DFT results

When the (110) surface of TiNbSi4 (F222) (4.1 Å film) is calculated with PBE, the work function φ is 4.15 eV.
We ran r²SCAN on a (11-20) film of AlCu (about 8 Å thick, with Sn for the outermost Al) and found that its work function φ is 4.59 eV.